Calculated properties

orthorhombic Y4GeO8 (Pnma, no. 62), interstitial Ge by HSE06 (remark: further charges may be stable) → (4+/2+) thermodynamic transition level above the valence band edge 2.45 eV, (4+/2+) thermodynamic transition level below the conduction band edge 2.56 eV, (2+/0) thermodynamic transition level above the valence band edge 2.90 eV, (2+/0) thermodynamic transition level below the conduction band edge 2.11 eV
rhombohedral ordered ZnSe0.25S0.75 (R3m, no. 160), interstitial Se by HSE06 → (2+/+) thermodynamic transition level above the valence band edge 0.25 eV, (2+/+) thermodynamic transition level below the conduction band edge 2.47 eV, (+/0) thermodynamic transition level above the valence band edge 0.37 eV, (+/0) thermodynamic transition level below the conduction band edge 2.34 eV
orthorhombic Ca2ScGaTe5 (Cmc21, no. 36), (010) slab, ScTe-terminated, with Te beneath by r²SCAN+rVV10 → half the trace of the surface stress tensor (tensile positive) 0.5 N/m
trigonal Ba2Mg12Sn7 (P-3, no. 147), (10-10) slab, Mg-terminated, with MgSn beneath by r²SCAN → WF 3.85 eV
C15 EuRh2, (311) slab, Eu-terminated, with 3 Rh beneath and, on the other side, Rh-terminated, with Eu beneath by r²SCAN → γ_avg 1.61 J/m2, average of the principal surface stresses (mean of both faces, tension positive) 1.8 N/m
cubic Cu13Ge3MoS16 (P-43n, no. 218), (111) slab, Mo-terminated, with 16 S beneath by r²SCAN → WF 5.78 eV
LiNbO3-type MnSnO3 by r²SCAN+U → computed band-gap energy 1.19 eV
orthorhombic ordered Mg0.5Zn0.5O (Pmc21, no. 26) by r²SCAN → atomic volume 11.8 A^3/atom
baddeleyite-type TaON, C-for-N substitution by r²SCAN with HSE06 band edges → (3+/2+) thermodynamic transition level above the valence band edge 1.36 eV, (3+/2+) thermodynamic transition level below the conduction band edge 1.77 eV
WRu3 (P63/mmc), (10-10) surface, ending in 2 Ru over WRu by r²SCAN → surface formation energy 2.73 J/m2
monoclinic Ca5Si2N6 (C2/m, no. 12), (11-2) slab, Ca-terminated, with Ca2N2 beneath, from the bulk band edges by HSE06 → IP 3.22 eV
ferroelectric orthorhombic ZrO2, F-for-O substitution, Wyckoff site 4a, x = 0.13, y = 0.43, z = 0.36 by DD-RSH-CAM (remark: further charges may be stable) → zero-phonon line (ZPL) for hole capture at q = 0 5.79 eV, dFC (hole capture, initial charge state 0) 1.04 eV, average phonon energy for hole capture in charge state 0 67 meV, S (Huang–Rhys, lower bound) for h⁺ capture at q = 0 15.5, crossing-point barrier for nonradiative multiphonon hole capture by the center in charge state 0 5.45 eV, luminescence peak if a centre of charge 0 captures a hole radiatively 4.75 eV
Dion–Jacobson layered perovskite CsBiNb2O7, (210) slab, terminated by half a plane of O, with NbO2 beneath by r²SCAN → computed surface electronic gap 2.56 eV
orthorhombic Ga2AlN3 (Imm2, no. 44), Ga vacancy by r²SCAN with HSE06 band edges → zero-phonon transition energy for electron capture by the q = 0 defect 1.93 eV, relaxation energy E_rel (electron capture, initial charge 0) 0.34 eV, mean phonon energy Eph for capture of an electron by the 0 charge state 65 meV, S (Huang–Rhys, lower bound) for e⁻ capture at q = 0 5.3, classical barrier for nonradiative electron capture in the 0 charge state 1.82 eV, emission peak energy for radiative electron capture in charge state 0 1.58 eV
eta-Fe2C, (010) slab, Fe-terminated, with C beneath by r²SCAN → half the trace of the surface stress tensor (tensile positive) 2.0 N/m
tungstenite (WS2) (P63/mmc, no. 194), Nb-for-W substitution by HSE06 → defect magnetic moment μ in the q = -1 state 0 μB
orthorhombic Ta2Pd3Se8 (Pbam, no. 55), Ta vacancy by r²SCAN with HSE06 band edges → (+/0) thermodynamic transition level above the valence band edge 0.56 eV, (+/0) thermodynamic transition level below the conduction band edge 0.68 eV, (0/−) thermodynamic transition level above the valence band edge 0.79 eV, (0/−) thermodynamic transition level below the conduction band edge 0.44 eV
tetragonal Ba2ZrS4 (I4/mmm, no. 139), vanadium-for-Zr substitution, in the growth environment that most promotes this defect by r²SCAN+rVV10 with HSE06 band edges (remark: The perfect crystal gains by a distortion that a defect or a carrier set off in another calculation, so it is probably unstable at 0 K, and these numbers are for the undistorted form) → E_form at the VBM (q = +1) 0.02 eV, E_form at the VBM (q = 0) 0.64 eV, E_form at the VBM (q = -1) 1.68 eV, E_form at the VBM (q = -2) 3.40 eV
β-Si3N4 (P63/m, no. 176), pair made of an Al-for-Si substitution and a Hf-for-Si substitution by HSE06 (remark: some electrons of Al_Si–Hf_Si(-3) may be the host's own; some electrons of Hf_Si(-2) may be the host's own) → binding energy Eb (> 0 is attractive) for EF at the CBM -0.83 eV
rhombohedral Bi6SeO12 (R-3, no. 148), N-for-O substitution, 18f position, fractional coordinates 0.04, 0.16, 0.89, with the compound's decomposition products as reservoirs by r²SCAN with HSE06 band edges → E_form at the VBM (q = +3) 0.70 eV, E_form at the VBM (q = +2) 1.40 eV, E_form at the VBM (q = 0) 3.90 eV, E_form at the VBM (q = -1) 5.58 eV
rhombohedral In2S3 (R-3c, no. 167), H at an interstitial site, in the growth environment that most promotes this defect by r²SCAN with HSE06 band edges → E_form at the VBM (q = +1) -0.41 eV, E_form at the VBM (q = 0) 0.98 eV
orthorhombic CaFe5O7 (Cmcm, no. 63), (130) slab, terminated by CaO (out of CaO3), with 2 O, 2 Fe, 2 O (out of CaO3), 2 Fe, 2 O, 2 Fe, 2 O, 2 Fe, CaO3, 2 Fe, 2 O, 2 O, 2 Fe, CaO3 and 2 Fe beneath, from the bulk band edges by r²SCAN+U → IP 4.07 eV
CoPd (Cmcm), dilute Mn solute by r²SCAN (remark: it replaces Co) → solution energy referenced to the solute chemical potential at saturation 0.55 eV, solute-induced volume change 3.5 Å³ per solute atom, solute magnetic moment 3.8 μB
orthorhombic Sc2RhB6 (Pbam, no. 55), (010) slab, B-terminated, with B and Sc beneath and, on the other side, B-terminated, with B beneath by r²SCAN → γ_avg 3.04 J/m2, average of the principal surface stresses (mean of both faces, tension positive) 2.2 N/m